Computed values

* Al(C2H5)Cl on Al-terminated Ni2Al3(10-11): rev-vdW-DF2 shortest adsorbate-surface Al-Al bond length 2.68 Å, shortest adsorbate-to-substrate Cl–Al bond distance 2.35 Å, Al-C bond length of the adsorbed species 1.99 Å, C-H bond length of the adsorbed species 1.10 Å, internal C-C bond length of the adsorbate 1.53 Å, Al-Cl bond length of the adsorbed species 2.41 Å
* Al(CH3)3 adsorbed on Al-terminated θ-CuAl2(001) precovered with 1.1 iPr-amd per nm², 1.83 nm² cell, iPr-amd: N,N'-diisopropylacetamidinate: rev-vdW-DF2 shortest adsorbate-surface Al-Al bond length 2.70 Å, shortest adsorbate-to-substrate C–Al bond distance 2.27 Å, d_max(Al-C) within the adsorbate 2.15 Å
* AlH3(N(CH3)3) adsorbed on Al-terminated RuAl(100) precovered with 3.1 (Cp) per nm², 1.61 nm² cell: rev-vdW-DF2 shortest adsorbate-surface Al-Al bond length 2.73 Å, shortest adsorbate-to-substrate Al–Ru bond distance 2.96 Å, shortest adsorbate-to-substrate H–Al bond distance 1.75 Å, Al-N bond length of the adsorbed species 2.15 Å, C-N bond length of the adsorbed species 1.49 Å, d_max(Al-H) within the adsorbate 1.80 Å